First-principles data

fcc Ir(111) surface with one Al adatom per surface cell (in-plane cell area 102 Å²) was studied in r²SCAN, where its mean Ir–Al bond distance across the interface between added atoms and substrate equals 2.43 Å.